We ran PBEsol on PbCd2S2Se (P3m1) (remark: doubtful) and found that its conduction-band effective mass is 0.25 m₀.
When CsBrF6 (R-3) (-2.25% uniaxial strain along [0001]) is calculated with PBEsol, the E_strain is 0.956 meV per atom and the σ (uniaxial, tension positive) is -0.724 GPa.